Simulation summary

We ran harmonic transition-state theory on RPBE//rev-vdW-DF2 on the reaction SiN(CH3)2* + H* → HN(CH3)2* + Si* on Si-terminated ZrSi2(021) (axes c < a < b) (remark: the saddle is only one stage's, and another may be higher; DFT didn't follow the whole path) and found that its log10 of the forward rate constant in s⁻¹ (200 °C, per site at unit coverages) is -8.4, its log10 of the forward rate constant in s⁻¹ (300 °C, per site at unit coverages) is -4.9, its log10 of the forward rate constant in s⁻¹ (400 °C, per site at unit coverages) is -2.3 and its log10 of the backward rate constant in s⁻¹ (300 °C, per site at unit coverages) is 4.0. We ran transition-state theory on r2SCAN+rVV10 with PBEsol's prefactor on a single Ge adatom on the Pd(100) surface (remark: this method missed its lab check on barriers; the slab's magnetism may be an artefact) and found that its rate per path of hopping in the easiest direction (25 °C) is 2.2e-08 s⁻¹, its rate per path of hopping in the easiest direction (100 °C) is 0.00027 s⁻¹, its rate per path of hopping in the easiest direction (250 °C) is 12 s⁻¹ and its rate per path of hopping in the easiest direction (400 °C) is 4700 s⁻¹. When a C atom (in a molecule with no bond to the surface; bonded to 3 C and Ir) of intact adsorbed (1,3-cyclohexadiene)(methylcyclopentadienyl)iridium on low-cristobalite SiO<sub>2</sub> (101) facet terminated by single silanols at 4.9/nm² (coverage 0.61 per nm²) is calculated with PBEsol ΔSCF on r2SCAN+rVV10 geometries (remark: not checked against measurements), the core-level C 1s binding-energy shift (relative to C bonded to 3 C and Ir in gaseous Ir(MeCp)(chd)) is -0.09 eV. We ran DD-r2SCAN on Al at the Ge position (Al<sub>Ge</sub>) in alpha-quartz GeO<sub>2</sub> (net spin 2 μB at charge +1 and 1 μB at charge 0, in a metastable form at charge +1) (remark: such values missed their lab check) and found that its vertical emission energy if radiative (electron capture at charge +1) is 4.54 eV, its vertical photoionization energy (electron release from charge 0) is 7.49 eV, its vertical emission energy if radiative (hole capture at charge 0) is 0.34 eV and its vertical photoionization energy (hole release from charge +1) is 3.29 eV. When a S-on-Zn antisite (S<sub>Zn</sub>) in sphalerite (ZnS) (net spin 0 μB at charge 0 and 1 μB at charge -1) is calculated with HISS (remark: this method missed its lab check), the transition level above valence band (0/-1) is 2.20 eV and the transition level below conduction band (0/-1) is 1.72 eV. We ran r2SCAN meta-GGA on low-density amorphous InGaZnO<sub>4</sub> (mass density 5.53 g/cm³) containing an H_i defect (charge +1, as a hydroxyl whose O is bonded to Ga at 1.95 Å, Zn at 1.98 Å, with the next O 1.64 Å from H) (remark: a learned potential made the glass; this method's wavenumbers just missed their lab check) and found that its harmonic O-H stretch wavenumber is 3004 cm-1, its O-H bond length is 1.002 Å and its Bader charge of H is 0.61 e. We ran binary-encounter-Bethe (BEB) theory on G0W0 levels//ωB97X-D3(BJ) on gaseous Ir(SiH3) (name: (silyl)iridium) (remark: not checked against measurements) and found that its total electron-impact ionization cross section at 70 eV is 12.9 Å², its total electron-impact ionization cross section at 100 eV is 12.1 Å², its total electron-impact ionization cross section at 200 eV is 9.22 Å², its total electron-impact ionization cross section at 500 eV is 5.28 Å² and its total electron-impact ionization cross section at 1000 eV is 3.17 Å². When a bilayer of CdI<sub>2</sub>-prototype CaBr<sub>2</sub> with antiparallel layers sliding from the AbC AcB to the AbC BaC stacking (sites lettered from the bottom, anions in capitals) is calculated with optB86b-vdW (remark: the same calculation in r2SCAN+rVV10 missed its lab check; sensitive to the choice of valence shells), the width of a shear domain wall (Frenkel-Kontorova model) is 2.93 nm. When the C vacancy at the 90° Shockley partial dislocation in C (space group #227) (Burgers vector 1/6⟨112⟩, line along ⟨110⟩, glide plane (111), core structure: glide set, with the double-period reconstruction, one defect per 10.1 Å of line) is calculated with r2SCAN meta-GGA (remark: not checked against measurements), the transition level above the bulk valence band (0/-1, at the core) is 2.30 eV, the transition level above the bulk valence band (-1/-2, at the core) is 3.49 eV, the transition level above the bulk valence band (+1/0, in the bulk) is 0.39 eV, the transition level above the bulk valence band (0/-1, in the bulk) is 1.81 eV and the transition level above the bulk valence band (-1/-2, in the bulk) is 4.19 eV. When the reaction SnCl2(g) + H* → SnHCl2* (insertion in a surface bond) at a surface Ge atom on Ge(111) surface with H termination (1.25 nm² cell) is calculated with transition-state theory on HSE06-D3(BJ)//r2SCAN+rVV10 with a ωB97M-V cluster correction (remark: not checked against measurements), the log10 of the rate of crossing the barrier in s⁻¹ (from the gas at 1 Torr, per free site, 300 °C) is -6.7, the log10 of the rate of crossing the barrier in s⁻¹ (from the gas at 1 Torr, per free site, 400 °C) is -5.5, the log10 of the rate of crossing the barrier in s⁻¹ (from the gas at 1 Torr, per free site, 500 °C) is -4.5, the log10 of the rate constant of crossing the barrier in s⁻¹ (from the adsorbed state, 300 °C) is -0.1, the log10 of the rate constant of crossing the barrier in s⁻¹ (from the adsorbed state, 400 °C) is 1.7 and the log10 of the rate constant of crossing the barrier in s⁻¹ (from the adsorbed state, 500 °C) is 3.1. When In on Al's site near the interface of Al2O3 on As-terminated In0.5Ga0.5As(001) (0.4 Å into the amorphous Al2O3 from interface 1, the upper As-terminated (001) face of In0.5Ga0.5As against Al2O3, at a site bonded to 4 O, Fermi level at the VBM of In0.5Ga0.5As, against tetragonal In and fcc Al) is calculated with HSE06 hybrid DFT (remark: one site in one model; includes a wider rearrangement of the stack; not converged with the cell's size; a hybrid's energy for a metal is a doubtful reference; not checked against measurements), the formation energy (charge -1) is 4.27 eV and the formation energy (charge -2) is 4.40 eV. We ran r2SCAN+rVV10 on a freestanding (100)-oriented tetragonal Hf<sub>0.5</sub>Zr<sub>0.5</sub>O<sub>2</sub> (P42/nmc) thin film with a thickness of 8 cation layers (indexed on a 3.6 × 3.6 × 5.2 Å cell, Hf and Zr in alternate planes, 1×2 cell, bare) (remark: not checked against measurements; it may have no barrier to the lower form; only metastable; the k-mesh can miss a band edge) and found that its ionisation energy (face with the higher vacuum level) is 6.11 eV, its ionisation energy (face with the lower vacuum level) is 5.73 eV, its electron affinity (face with the higher vacuum level) is 2.60 eV, its electron affinity (face with the lower vacuum level) is 2.23 eV and its calculated band gap (counting any surface states) is 3.5 eV. We ran r2SCAN ΔSCF on r2SCAN+rVV10 geometries on an F atom (bonded to Ta; F-Ta 1.88 Å; one of 4 alike) of intact adsorbed TaF5 on H-terminated Si(111) (one H per top-layer Si atom) (coverage 0.87 per nm²) (remark: its lab check passed, but had no case like this) and found that its core-level F 1s binding energy (from the vacuum level of the adsorbate-free surface, calibrated to one measured line) is 690.52 eV. When Ca at the Hf position paired with S at the O position (Ca<sub>Hf</sub>–S<sub>O</sub>) in monoclinic HfO<sub>2</sub> (charge +4, at a 3-fold site of O, C1 symmetry, local vibrational mode: the 2nd highest of 3) is calculated with RPBE at r2SCAN's lattice (remark: its lab check passed, but had no case like this; the structure may be metastable in r2SCAN), the harmonic wavenumber is 820 cm-1. We ran r2SCAN meta-GGA on Ga at the Si position paired with vanadium at the Si position in 4H-SiC (4H polytype, charge 0, on the Si site with 4 C at 1.89 to 1.90 Å and the Si site with 4 C at 1.88 to 1.89 Å) and found that its Bader charge of Si (mean over 4 atoms 4.1 Å from the defect's centre) is 2.76 e, its Bader charge of C (one atom 4.5 Å from the defect's centre) is -2.77 e and its Bader charge of Si (one atom 4.6 Å from the defect's centre) is 2.77 e. We ran transition-state theory on r2SCAN+rVV10 on the reaction Si-O + NH3 → Si-NH2 + H-O of one molecule with one Si-O bond in amorphous CaMgSi<sub>2</sub>O<sub>6</sub> network (at one 1.68 Å bond picked as typical, with the attacked Si bonded to 4 O, and the leaving O to 2 Si and 1 Mg at angles of 96° and 126° to the bond) (remark: not checked against measurements; a learned potential made the glass; other bonds change too; the search is unsure in glasses with a metal; rough, as the saddle's unstable mode wasn't resolved; includes a lasting rearrangement of the glass; no tunnelling or back reaction) and found that its log10 of the rate per bond in s⁻¹ (in equilibrium with the gas at 1 bar, 400 °C) is -10.4 and its log10 of the rate per bond in s⁻¹ (in equilibrium with the gas at 1 bar, 900 °C) is -3.9. When an O atom (bonded to 2 In and 2 Zn; 3.35 Å from the defect) at interstitial H (charge -1; as H on metal; nearest metals In at 1.8 Å, In at 2.0 Å, Zn at 2.9 Å, Zn at 3.1 Å and In at 3.4 Å) in a-InZnO (In:Zn = 2:1) is calculated with HSE06 on r2SCAN geometries (remark: such values missed their lab check; a learned potential made the glass; usually not the lowest form at this charge), the quadrupole coupling C_Q of ¹⁷O is 2.02 MHz. When Au diffusion via vacancies in MoP (space group #187) (on P's site, paired with a vacancy of P) is calculated with PBEsol on r2SCAN geometries (remark: the same calculation in r2SCAN missed its lab check), the activation energy of diffusion at a fixed vacancy concentration is 1.69 eV. We ran HSE06 hybrid DFT on B at the Al position paired with the N vacancy (B<sub>Al</sub>–V<sub>N</sub>) in AlN (charge 0, spin 1/2, about Cs symmetry, nucleus: N with 1 B at 1.60 Å and 3 Al at 1.90 to 1.94 Å, 1.6 Å from the atom with the most spin) and found that its isotropic ¹⁴N hyperfine coupling a is 14.1 MHz, its axial ¹⁴N hyperfine coupling b (A∥ = a + 2b) is 1.80 MHz, its quadrupole coupling eQVzz/h of ¹⁴N is 1.34 MHz, its field-gradient asymmetry η is 0.32, its net spin on the atom (in its Voronoi cell) is 0.045 electrons and its net s spin on the atom (in its PAW sphere) is 0.004 electrons. When a three-Hf-backed O dangling-bond trap near the amorphous HfO<sub>2</sub>/single-layer WS<sub>2</sub> interface (1.8 Å into the amorphous HfO2 from interface 1, total charge 0, reaction: O-H + H′2 → O-H′ + HH′) is calculated with RPBE (remark: one path at one site in one model; an end point may not be fully relaxed; the path dips below its end; not checked against measurements), the reaction energy (final less initial state) is 0.00 eV. When Mo on Sn's site in rutile SnO2 (space group P42/mnm) (net spin 0 μB at charge +2 and 1 μB at charge +1) is calculated with HISS (remark: such barriers missed their lab check, and real ones can be far lower), the classical capture barrier from the configuration-coordinate curves (electron capture at charge +2) is 0.57 eV, the Marcus capture barrier (electron capture at charge +2) is 0.61 eV, the classical capture barrier from the configuration-coordinate curves (hole capture at charge +1) is 0.08 eV and the Marcus capture barrier (hole capture at charge +1) is 0.06 eV. When the (100) face of CdTe (space group #216) (19.7 Å slab, relaxed in the 1×1 cell, cut between atomic planes 1.64 Å apart, with Te outermost on one side and Cd on the other, on the side cut with Cd outermost, for the Cd atom 2.05 Å below the outermost atom) is calculated with r2SCAN meta-GGA (remark: the clean faces are a reconstruction, which may need heat to form; may depend on the slab's thickness), the outward displacement from the bulk site is 0.05 Å, the lateral displacement from the bulk site is 0.05 Å, the Bader charge is 0.55 e, the shortest Cd-Te distance is 2.837 Å and the atomic magnetic moment is 0.00 μB. When the Co(acac)2/B<sub>2</sub>H<sub>6</sub> thermal ALD process for Co on Co(0001) (doses: 10 Pa for 2 s then 100 Pa for 10 s, with 5 s purges, acac: acetylacetonate) is calculated with a mean-field microkinetic model on r2SCAN+rVV10//rev-vdW-DF2 (worse than guessing on published processes) (remark: this model missed its lab check; the model has no sink for the precursor's carbon, so any that stays limits growth; the precursor may be bound too weakly, as this method favours another spin; saturation is unsure, as dense layers rebuild the surface; no growth of Co, with solid B13C2 favoured; that may be false, as this functional puts deposition too far uphill), the net Co growth per cycle (100 °C) is 0.00 atoms/nm². When O at the P position (O<sub>P</sub>) in GaP (charge -1, Cs symmetry, local vibrational mode: the only one) is calculated with r2SCAN meta-GGA, the share of the mode's kinetic energy (on the defect's O) is 0.90, the share of the mode's kinetic energy (on a Ga 1.93 Å from the defect's O, the higher in share of 2 such) is 0.04, the share of the mode's kinetic energy (on a Ga 1.93 Å from the defect's O, the lower in share of 2 such) is 0.04 and the angle of the motion from a ⟨110⟩ direction (for the defect's O) is 0 degrees.